Simulation summary

According to HISS, an As dangling bond (backed by one As, one Ga and one In) with added Br near the interface of Al₂O₃ on As-terminated In₀.₅Ga₀.₅As(001) (0.9 Å into the In0.5Ga0.5As from interface 1, the upper As-terminated (001) face of In0.5Ga0.5As against Al2O3) (remark: one site in one model; shallow levels aren't counted; a lower structure may be missing; the passivant also bonds to other atoms) has a stable charge across the gap of In0.5Ga0.5As of 0.00 e.